[GGA-PBEsol] Re_5 cluster on the clean distorted cubic TaN(100) surface, lowest-energy non-flat-lying structure (remark: a soft, vacancy-free slab, unlike the real crystal): shortest Re-Re internuclear distance in the cluster = 2.47 Å, minimum distance to surface N atoms = 2.04 Å, Σq_Bader over the cluster atoms = -0.46 e, net Hirshfeld spin moment of the cluster = 0.0 Bohr magnetons, E_adh (vs. isolated cluster at its as-adsorbed geometry, positive if bound) = 14.41 eV
[r2SCAN+rVV10] Re ad-cluster of 3 atoms on Cu(100), lowest-energy structure lying parallel to the surface: shortest Re-Re internuclear distance in the cluster = 2.28 Å, minimum distance to surface Cu atoms = 2.49 Å, Σq_Bader over the cluster atoms = 0.10 e, net Hirshfeld spin moment of the cluster = 2.5 Bohr magnetons, E_adh (vs. isolated cluster at its as-adsorbed geometry, positive if bound) = 8.90 eV